Computed values

Formula  Symmetry  System  Theory  Remark  Barrier to splitting gaseous NH3 in r2SCAN [eV]
Y3TaN4  C2/m  (31-1) surface  r2SCAN  on (31−1), with the saddle 0.25 eV below the gas  0.00